DFT results

Calculations on LiMnCl4 (P-1) with r²SCAN+U+rVV10 yield an effective hole mass for density of states calculations of 7.0 m_0, a N_v at 300 K of 4.7e+20 per cm³ and a spacing between the uppermost valence band and the next one of like spin of 0.08 eV.

With r²SCAN+rVV10, we obtain for PdPoBr2 (P21/m) an effective hole mass for density of states calculations of 0.71 m_0, a N_v at 300 K of 1.5e+19 per cm³ and an energy separation between the two highest valence bands of 0.50 eV.

Calculations on KAuH2Cl8 (P-1) with r²SCAN+rVV10 yield an effective hole mass for density of states calculations of 4.5 m_0, a N_v at 300 K of 2.4e+20 per cm³ and an energy separation between the two highest valence bands of 0.22 eV.

Calculations on monoclinic GeH2I2 (C2/m) with r²SCAN+rVV10 yield an effective hole mass for density of states calculations of 6.8 m_0, a N_v at 300 K of 4.5e+20 per cm³ and an energy separation between the two highest valence bands of 0.85 eV.

With r²SCAN+rVV10, we obtain for monoclinic NiBSe3 (C2/m) an effective hole mass for density of states calculations of 1.4 m_0, a N_v at 300 K of 4.1e+19 per cm³ and an energy separation between the two highest valence bands of 0.00 eV.

Calculations on monoclinic Cd5GeBr12 (C2/m) with r²SCAN+rVV10 yield an effective hole mass for density of states calculations of 5.7 m_0, a N_v at 300 K of 3.5e+20 per cm³ and an energy separation between the two highest valence bands of 0.77 eV.

Calculations on monoclinic C6H5Cl2NaO4S (P21/c) with r²SCAN+rVV10 yield an effective hole mass for density of states calculations of 9.0 m_0, a N_v at 300 K of 6.8e+20 per cm³ and an energy separation between the two highest valence bands of 0.00 eV.

Calculations on monoclinic KNF5 (C2/m) with r²SCAN+rVV10 yield an effective hole mass for density of states calculations of 9.8 m_0, a N_v at 300 K of 7.7e+20 per cm³, a spacing between the uppermost valence band and the next one of like spin of 0.01 eV and a magnitude of the VBM offset between spin channels of 0.13 eV.

Calculations on C6H8Li2O4 (P-1) with r²SCAN+rVV10 yield an effective hole mass for density of states calculations of 10 m_0, a N_v at 300 K of 8.4e+20 per cm³ and an energy separation between the two highest valence bands of 0.01 eV.

Calculations on triclinic C12H14N2O6P2Zn (P-1) with r²SCAN+rVV10 yield an effective hole mass for density of states calculations of 4.2 m_0, a N_v at 300 K of 2.1e+20 per cm³ and an energy separation between the two highest valence bands of 0.13 eV.

Calculations on orthorhombic Re2O5(SO4)2 (Pbcm) with r²SCAN+rVV10 yield an effective hole mass for density of states calculations of 17 m_0, a N_v at 300 K of 1.8e+21 per cm³ and an energy separation between the two highest valence bands of 0.00 eV.

With r²SCAN+rVV10, we obtain for orthorhombic Au4AtCl3 (Cmm2) an effective hole mass for density of states calculations of 1.0 m_0, a N_v at 300 K of 2.5e+19 per cm³ and an energy separation between the two highest valence bands of 0.42 eV.

Calculations on monoclinic CuTe2I (P21/c) with r²SCAN+rVV10 yield an effective hole mass for density of states calculations of 5.3 m_0, a N_v at 300 K of 3.1e+20 per cm³ and an energy separation between the two highest valence bands of 0.00 eV.

With r²SCAN+rVV10, we obtain for orthorhombic CuSiO3 (Pmma) an effective hole mass for density of states calculations of 10 m_0, a N_v at 300 K of 8.5e+20 per cm³ and a spacing between the uppermost valence band and the next one of like spin of 0.06 eV.

Calculations on monoclinic LaUSe4 (C2/m) with r²SCAN+rVV10 yield an effective hole mass for density of states calculations of 5.2 m_0, a N_v at 300 K of 3e+20 per cm³ and a spacing between the uppermost valence band and the next one of like spin of 0.02 eV.

With r²SCAN+U+rVV10, we obtain for orthorhombic MnSnOCl2 (Cmcm) an effective hole mass for density of states calculations of 5.3 m_0, a N_v at 300 K of 3.1e+20 per cm³ and a spacing between the uppermost valence band and the next one of like spin of 0.00 eV.

Calculations on MnGaICl4 (C2/m) with r²SCAN+U+rVV10 yield an effective hole mass for density of states calculations of 5.8 m_0, a N_v at 300 K of 3.5e+20 per cm³ and a spacing between the uppermost valence band and the next one of like spin of 0.11 eV.

Calculations on monoclinic Ag2ZnP2S6 (C2/c) with r²SCAN+rVV10 yield an effective hole mass for density of states calculations of 1.8 m_0, a N_v at 300 K of 5.8e+19 per cm³ and an energy separation between the two highest valence bands of 0.00 eV.

Calculations on bayerite (Al(OH)3) with r²SCAN+rVV10 yield an effective hole mass for density of states calculations of 14 m_0, a N_v at 300 K of 1.3e+21 per cm³ and an energy separation between the two highest valence bands of 0.00 eV.

With r²SCAN+rVV10, we obtain for orthorhombic Zn2(TeO3)Cl2 (Pccn) an effective hole mass for density of states calculations of 3.6 m_0, a N_v at 300 K of 1.7e+20 per cm³ and an energy separation between the two highest valence bands of 0.00 eV.

Calculations on PtGeS4 (C2/m) with r²SCAN+rVV10 yield an effective hole mass for density of states calculations of 1.7 m_0, a N_v at 300 K of 5.6e+19 per cm³ and an energy separation between the two highest valence bands of 0.17 eV.

Calculations on Hg3USe2F6 (C2/m) with r²SCAN+rVV10 yield an effective hole mass for density of states calculations of 3.9 m_0, a N_v at 300 K of 2e+20 per cm³ and a spacing between the uppermost valence band and the next one of like spin of 1.52 eV.

With r²SCAN+rVV10, we obtain for monoclinic AlPSe (P21/m) an effective hole mass for density of states calculations of 2.1 m_0, a N_v at 300 K of 7.6e+19 per cm³ and an energy separation between the two highest valence bands of 1.08 eV.

Calculations on monoclinic RhTeI (P21/m) with r²SCAN+rVV10 yield an effective hole mass for density of states calculations of 2.2 m_0, a N_v at 300 K of 8.4e+19 per cm³ and an energy separation between the two highest valence bands of 0.35 eV.

Calculations on monoclinic PdUCl6 (C2/m) with r²SCAN+rVV10 yield an effective hole mass for density of states calculations of 10 m_0, a N_v at 300 K of 8.4e+20 per cm³ and a spacing between the uppermost valence band and the next one of like spin of 0.00 eV.

With r²SCAN+rVV10, we obtain for orthorhombic TlGeON (Pca21) an effective hole mass for density of states calculations of 7.7 m_0, a N_v at 300 K of 5.4e+20 per cm³ and an energy separation between the two highest valence bands of 0.00 eV.

With r²SCAN+rVV10, we obtain for Sb2O3 (C2/m) an effective hole mass for density of states calculations of 0.53 m_0, a N_v at 300 K of 9.7e+18 per cm³ and an energy separation between the two highest valence bands of 2.04 eV.

With r²SCAN+rVV10, we obtain for monoclinic AsTeSe (C2/m) an effective hole mass for density of states calculations of 0.55 m_0, a N_v at 300 K of 1e+19 per cm³ and an energy separation between the two highest valence bands of 0.19 eV.

Calculations on monoclinic PbHSe (P21/c) with r²SCAN+rVV10 yield an effective hole mass for density of states calculations of 1.9 m_0, a N_v at 300 K of 6.5e+19 per cm³ and an energy separation between the two highest valence bands of 0.27 eV.

With r²SCAN+rVV10, we obtain for InSbSe (Cm) an effective hole mass for density of states calculations of 1.4 m_0, a N_v at 300 K of 4.3e+19 per cm³ and an energy separation between the two highest valence bands of 0.22 eV.

With r²SCAN+rVV10, we obtain for monoclinic C3H3CuN2 (P21/c) an effective hole mass for density of states calculations of 11 m_0, a N_v at 300 K of 8.9e+20 per cm³ and an energy separation between the two highest valence bands of 0.00 eV.

With r²SCAN+rVV10, we obtain for Cu2P8Se3Br2 (Pbcm) an effective hole mass for density of states calculations of 2.7 m_0, a N_v at 300 K of 1.1e+20 per cm³ and an energy separation between the two highest valence bands of 0.00 eV.